Computed values

[r2SCAN] LaMg4Pt2 (space group P4_2/mnm): Fermi-level density of states = 0.49 per eV per atom
[r2SCAN] Rh5IrS8 (space group F-43m): Fermi-level density of states = 0.41 per eV per atom
[r2SCAN] Ni3Au2Ga2 (space group R-3m): Fermi-level density of states = 0.54 per eV per atom
[r2SCAN] Na3PaHf2S6 (space group C2/m): Fermi-level density of states = 0.34 per eV per atom
[r2SCAN] Ca2FePt3Ge4 (space group P-4m2): Fermi-level density of states = 0.40 per eV per atom
[r2SCAN] La5Pt2O12 (space group C2/m): Fermi-level density of states = 0.30 per eV per atom
[r2SCAN] Sr3RuO6 (space group P1): Fermi-level density of states = 0.16 per eV per atom
[r2SCAN] TiPt5Be4 (space group P4/mmm): Fermi-level density of states = 0.22 per eV per atom
[r2SCAN] V4Cr3 (space group R-3m): Fermi-level density of states = 0.93 per eV per atom
[r2SCAN] Sr2Ag3Sn (space group Pmc2_1): Fermi-level density of states = 0.63 per eV per atom
[r2SCAN] Ca6Pd5Pt (space group Cmmm): Fermi-level density of states = 0.33 per eV per atom
[r2SCAN] ZrFe4Pt (space group F-43m): Fermi-level density of states = 0.93 per eV per atom